Calculations on Li1 Mg2 (space group P-62m) with WC (remark: doubtful: it includes the strain energy of another functional's geometry) yield a total energy with respect to the P-3m1 structure of -14.13 meV atom⁻¹.

With DFT-r2SCAN, we obtain for Hf3 N4 Ta1 (space group R-3m) (under 1.5 GPa) an electronic density of states near the Fermi level (within about 0.2 eV) of 0.330 states/eV per atom.

Calculations on C2 Si1 Zr1 (space group P3m1) with GW (G₀W₀@PBE) yield a calculated smallest direct gap of 1.370 eV.

Calculations on Ti4C3 (space group R-3m) (+3% biaxial strain in the (10-10) plane, other dimensions held) with PET-OMAD-S (machine-learned potential) yield an energy difference ΔE with respect to the unstrained lattice of 25.76 meV atom⁻¹ and an average in-plane normal stress (+ tensile, − compressive) of 10.35 GPa.